We ran transition-state theory on ωB97M-V//r2SCAN+rVV10 on (1,3-cyclohexadiene)(p-cymene)ruthenium adsorbed on a-SiO2 with an OH site density of 4.1 sites/nm² (at a gas pressure of 10 Pa, in a 1.45 nm² simulation cell) (remark: not checked against measurements; one patch of a glass that a learned potential made; the slab has a lower form) and found that its base-10 logarithm of the equilibrium fractional coverage of the intact adsorbate at 250 °C, without reactions is -2.7.
When vacancy-mediated Cu diffusion on the Ca sublattice in fluorite CaF2 (path: the lowest for long-range travel, charge -2) is calculated with HSE06 (remark: a rival form or path lies close; not checked against measurements), the activation volume for migration (positive when the barrier increases with pressure) is 11.8 Å^3.